First-principles data

Q: What does SevenNet-l3i5 (machine-learned potential) give for CdAg2SiTe4 [I-42m, #121]?
A: The volume is 32 Å³/atom.

Q: What does r²SCAN give for WCa2O5 [C2, #5]?
A: The volume is 15 Å³/atom.

Q: What does PET-OMat-S (machine-learned potential) give for InHBr [C2/m, #12]?
A: The volume is 34 Å³/atom.

Q: What does PET-OMat-S (machine-learned potential) give for Pd7Co [Fm-3m, #225]?
A: The volume is 15 Å³/atom.